At the HSE06 on r²SCAN geometries level, a Ga atom (bonded to 5 O at 1.85 to 1.99 Å) (the higher in coupling of 2 such) in amorphous Ga-Zn oxide (Ga:Zn = 5:1) (defect-free, quenched sample 6) (remark: such values missed their lab check; a learned potential made the glass) shows a C_Q(⁷¹Ga) of 9.1 MHz.
At the HSE06 on r²SCAN geometries level, a Ga atom (neighbours O at 1.84, 1.86, 1.86 and 1.89 Å; nearest metal Ga at 3.22 Å; 2.24 Å from the defect) at interstitial H (charge +1; as a hydroxyl; nearest metals Ga at 2.2 Å, Ga at 2.4 Å, Ga at 2.5 Å, In at 2.9 Å and Ga at 3.3 Å) in amorphous In-Ga oxide (In:Ga = 1:2) (remark: such values missed their lab check; a learned potential made the glass) shows a C_Q(⁷¹Ga) of 17.6 MHz and an asymmetry parameter of the nuclear quadrupole interaction of 0.23.
At the r²SCAN level, a Ga atom (bonded to 4 O; 3.78 Å from the defect) at an O vacancy (charge +2; the missing O was bonded to 1 In and 2 Ga; nearest metals Ga at 2.1 Å, Ga at 2.3 Å, In at 3.2 Å, In at 3.4 Å and Ga at 3.5 Å) in amorphous In-Ga-Zn oxide (In:Ga:Zn = 1:2:1) (remark: such values missed their lab check; a learned potential made the glass; the structure isn't a minimum in HSE06; includes a lasting rearrangement of the glass) shows a C_Q(⁷¹Ga) of 15.4 MHz and an asymmetry parameter of the nuclear quadrupole interaction of 0.64.
At the r²SCAN level, a Ga atom (bonded to 4 O; 3.68 Å from the defect) at an O vacancy (charge +2; the missing O was bonded to 1 In, 1 Ga and 2 Zn; nearest metals Zn at 2.2 Å, Ga at 2.3 Å, Zn at 2.4 Å, In at 2.6 Å and Zn at 3.4 Å) in amorphous In-Ga-Zn oxide (In:Ga:Zn = 2:1:3) (remark: such values missed their lab check; a learned potential made the glass) shows a C_Q(⁷¹Ga) of 19.6 MHz and an asymmetry parameter of the nuclear quadrupole interaction of 0.46.
According to HSE06 on r²SCAN geometries, a Ga atom (bonded to 4 O at 1.80 to 1.87 Å) in amorphous mixed oxide of indium, gallium and zinc in the atomic proportions 4:1:1 (pristine structure from quench run 6) (remark: such values missed their lab check; a learned potential made the glass) has a C_Q(⁷¹Ga) of -17.1 MHz.
At the r²SCAN level, a Ga atom (bonded to 4 O; 3.49 Å from the defect) at an O vacancy (charge +2; the missing O was bonded to 2 Ga and 1 Zn; nearest metals Zn at 2.2 Å, Ga at 2.7 Å, Ga at 3.3 Å, Ga at 3.5 Å and Zn at 3.5 Å) in Ga-Zn-O in the amorphous phase (Ga:Zn at. ratio 2:1) (remark: such values missed their lab check; a learned potential made the glass; the sign means little, as η is near 1) shows a C_Q(⁷¹Ga) of 14.7 MHz and an asymmetry parameter of the nuclear quadrupole interaction of 0.92.
According to r²SCAN, a Ga atom (bonded to 6 O; 3.42 Å from the defect) at interstitial H (charge -1; as a hydroxyl; nearest metals In at 2.6 Å, In at 2.6 Å, Ga at 2.7 Å, In at 2.7 Å and Ga at 3.0 Å) in amorphous mixed oxide of indium, gallium and zinc in the atomic proportions 3:2:1 (remark: such values missed their lab check; a learned potential made the glass; it may ionize in a larger cell; metals trap two of the electrons, and in HSE06 such forms are almost never as stable as charge +1) has a C_Q(⁷¹Ga) of -15.5 MHz and an asymmetry parameter of the nuclear quadrupole interaction of 0.46.
According to r²SCAN, a Ga atom (bonded to 6 O at 1.89 to 2.25 Å) in amorphous Ga2O3 (defect-free, quenched sample 7) (remark: such values missed their lab check; a learned potential made the glass) has a C_Q(⁷¹Ga) of -17.2 MHz and an asymmetry parameter of the nuclear quadrupole interaction of 0.38.
At the LAK on r²SCAN geometries level, a Ga atom (bonded to 4 O; 3.52 Å from the defect) at interstitial H (charge +1; as a hydroxyl; nearest metals Ga at 2.4 Å, Ga at 2.5 Å, Zn at 2.8 Å, Zn at 2.8 Å and Ga at 3.0 Å) in Ga-Zn-O in the amorphous phase (Ga:Zn at. ratio 1:1) (remark: such values missed their lab check; a learned potential made the glass) shows a C_Q(⁷¹Ga) of 14.3 MHz.
At the LAK on r²SCAN geometries level, a Ga atom (bonded to 5 O; 2.77 Å from the defect) at interstitial H (charge -1; as a hydroxyl; nearest metals Ga at 2.5 Å, Zn at 2.7 Å, Ga at 2.8 Å, Zn at 2.9 Å and In at 2.9 Å) in amorphous mixed oxide of indium, gallium and zinc in the atomic proportions 1:3:6 (remark: such values missed their lab check; a learned potential made the glass; metals trap two of the electrons, and in HSE06 such forms are almost never as stable as charge +1; includes a lasting rearrangement of the glass) shows a C_Q(⁷¹Ga) of 24.4 MHz.
At the HSE06 on r²SCAN geometries level, a Ga atom (bonded to 5 O; to 4 O without the defect; 3.36 Å from the defect) at an O vacancy holding one H (charge +1; as H on metal; the missing O was bonded to 3 Ga; nearest metals Ga at 1.8 Å, Ga at 2.0 Å, Ga at 2.1 Å, Ga at 3.1 Å and Ga at 3.6 Å) in In-Ga-O in the amorphous phase (In:Ga at. ratio 1:5) (remark: such values missed their lab check; a learned potential made the glass) shows a C_Q(⁷¹Ga) of -22.5 MHz.
At the LAK on r²SCAN geometries level, a Ga atom (bonded to 5 O; 3.89 Å from the defect) at an O vacancy with one H 3.0 Å away (charge -1; as H on metal; the missing O was bonded to 2 Ga and 1 Zn; the metals nearest to the vacant site are Zn at 1.8 Å, In at 2.0 Å, In at 2.5 Å, Ga at 3.3 Å and Ga at 3.5 Å) in amorphous mixed oxide of indium, gallium and zinc in the atomic proportions 2:3:1 (remark: such values missed their lab check; a learned potential made the glass; metals trap two of the electrons, and in HSE06 such forms are almost never as stable as charge +1; includes a lasting rearrangement of the glass) shows a C_Q(⁷¹Ga) of -11.7 MHz.
According to LAK on r²SCAN geometries, a Ga atom (neighbours O at 1.83, 1.85, 1.86 and 1.87 Å; nearest metal Ga at 2.81 Å; 2.18 Å from the defect) at an O vacancy (charge +2; the missing O was bonded to 2 Ga and 1 Zn; nearest metals Ga at 2.0 Å, Zn at 2.2 Å, Ga at 2.2 Å, Ga at 2.9 Å and Ga at 2.9 Å) in amorphous mixed oxide of indium, gallium and zinc in the atomic proportions 1:3:2 (remark: such values missed their lab check; a learned potential made the glass) has a C_Q(⁷¹Ga) of 19.2 MHz and an asymmetry parameter of the nuclear quadrupole interaction of 0.25.
According to HSE06 on r²SCAN geometries, a Ga atom (bonded to 5 O; 3.66 Å from the defect) at interstitial H (charge +1; as a hydroxyl; nearest metals Zn at 2.4 Å, In at 2.7 Å, In at 2.8 Å, Zn at 2.9 Å and Ga at 3.2 Å) in amorphous In-Ga-Zn oxide (In:Ga:Zn = 1:4:1) (remark: such values missed their lab check; a learned potential made the glass) has a C_Q(⁷¹Ga) of 9.9 MHz.
According to LAK on r²SCAN geometries, a Ga atom (bonded to 4 O; 2.94 Å from the defect) at an O vacancy holding one H (charge -1; as H on metal; the missing O was bonded to 4 In; nearest metals In at 2.1 Å, In at 2.2 Å, In at 2.3 Å, In at 2.4 Å and Ga at 2.7 Å) in In-Ga-O in the amorphous phase (In:Ga at. ratio 2:1) (remark: such values missed their lab check; a learned potential made the glass; it may ionize in a larger cell; metals trap two of the electrons, and in HSE06 such forms are almost never as stable as charge +1) has a C_Q(⁷¹Ga) of 21.2 MHz.
According to r²SCAN, a Ga atom (bonded to 4 O at 1.82 to 1.89 Å) (the higher in coupling of 2 such) in Ga-Zn-O in the amorphous phase (Ga:Zn at. ratio 1:5) (pristine structure from quench run 5) (remark: such values missed their lab check; a learned potential made the glass) has a C_Q(⁷¹Ga) of -13.2 MHz and an asymmetry parameter of the nuclear quadrupole interaction of 0.67.
At the r²SCAN level, a Ga atom (bonded to 5 O at 1.82 to 2.14 Å) in amorphous In-Ga-Zn oxide (In:Ga:Zn = 3:1:1) (defect-free, quenched sample 7) (remark: such values missed their lab check; a learned potential made the glass) shows a C_Q(⁷¹Ga) of -28.7 MHz and an asymmetry parameter of the nuclear quadrupole interaction of 0.30.
At the r²SCAN level, a Ga atom (bonded to 4 O at 1.81 to 1.89 Å) in amorphous mixed oxide of indium, gallium and zinc in the atomic proportions 2:1:1 (pristine structure from quench run 8) (remark: such values missed their lab check; a learned potential made the glass) shows a C_Q(⁷¹Ga) of -25.4 MHz and an asymmetry parameter of the nuclear quadrupole interaction of 0.77.
At the HSE06 on r²SCAN geometries level, a Ga atom (bonded to 4 O at 1.84 to 1.95 Å) in In-Ga-O in the amorphous phase (In:Ga at. ratio 1:1) (pristine structure from quench run 7) (remark: such values missed their lab check; a learned potential made the glass) shows a C_Q(⁷¹Ga) of 17.5 MHz.